Computed values

LuPu2O4 [Fd-3m]
functional: r²SCAN+U
O quadrupolar coupling magnitude: 0.587 MHz
highest nuclear quadrupole resonance frequency of oxygen: 0.176 MHz

LaPt2CuAl [I-4m2]
functional: r²SCAN
Cu quadrupolar coupling magnitude: 2.21 MHz
highest nuclear quadrupole resonance frequency of copper: 1.10 MHz
Al-site Vzz: -0.84 ×10²¹ V/m²
η of the EFG at Al: 0.00
Al quadrupolar coupling magnitude: 2.97 MHz
highest nuclear quadrupole resonance frequency of aluminum: 0.890 MHz

La2ScNi9 [R-3m]
functional: r²SCAN
Sc quadrupolar coupling magnitude: 22.7 MHz
highest nuclear quadrupole resonance frequency of scandium: 4.87 MHz

TaNb2Mn8Al [P3m1]
functional: r²SCAN
Al quadrupolar coupling magnitude: 3.11 MHz
highest nuclear quadrupole resonance frequency of aluminum: 0.830 MHz

PdAu2In2 [R-3m]
functional: r²SCAN
In quadrupolar coupling magnitude: 136 MHz
highest nuclear quadrupole resonance frequency of indium: 22.7 MHz

BaCeCuTeS2 [Cmcm]
functional: r²SCAN+rVV10
Cu quadrupolar coupling magnitude: 10.6 MHz
highest nuclear quadrupole resonance frequency of copper: 6.00 MHz
Te-site Vzz: -11.8 ×10²¹ V/m²
η of the EFG at Te: 0.31
S-site Vzz: 4.95 ×10²¹ V/m²
η of the EFG at S: 0.14

Cs2CaRuH6 [P-3m1]
functional: r²SCAN
Ca quadrupolar coupling magnitude: 10.7 MHz
highest nuclear quadrupole resonance frequency of calcium: 2.29 MHz
Ru-site Vzz: 3.40 ×10²¹ V/m²
η of the EFG at Ru: 0.00
Ru quadrupolar coupling magnitude: 37.9 MHz
highest nuclear quadrupole resonance frequency of ruthenium: 11.4 MHz

C18H6Br2N2O2 [P2_1/c]
functional: r²SCAN+rVV10
N quadrupolar coupling magnitude: 4.97 MHz
highest nuclear quadrupole resonance frequency of nitrogen: 4.21 MHz
Br-site Vzz: 73.7 ×10²¹ V/m²
η of the EFG at Br: 0.13
Br quadrupolar coupling magnitude: 550 MHz
highest nuclear quadrupole resonance frequency of bromine: 276 MHz